First-principles data

Compound & Symmetry & Functional & Result \\
\hline
GaSe2 & P-1 & r2SCAN+rVV10 & electron mass (at 2° from a) 0.17 m_e; electron mass (at 9° from the normal to the ab plane) 0.52 m_e; electron mass (at 10° from the normal to the ac plane) 3.5 m_e \\
BaSrSeS & R3m & r2SCAN+rVV10 & electron mass (in the ab plane) 0.42 m_e; electron mass (along c) 0.43 m_e \\
C12H11N3O & P21 & r2SCAN+rVV10 & electron mass (along b) 4.4 m_e; electron mass (at 2° from a) 4.6 m_e \\
CeCdPN & R-3m & r²SCAN & electron mass (in the ab plane) 7.0 m_e; electron mass (along c) 1.7 m_e \\
C16H15N5O & P-1, No. 2 & r2SCAN+rVV10 & electron mass (at 3° from b) 7.7 m_e; electron mass (at 2° from a) 37 m_e \\
Ba4SmRu3O12 & Cm, No. 8 & r²SCAN & electron mass (along b) 1.4 m_e \\
strontium sulfate (SrSO4) & P6_422, No. 181 & r²SCAN & electron mass (in the ab plane) 0.62 m_e; electron mass (along c) 0.64 m_e \\
K3NbO2S2 & Fmm2, No. 42 & r2SCAN+rVV10 & electron mass (along b) 1.1 m_e; electron mass (along a) 1.3 m_e; electron mass (along c) 4.8 m_e \\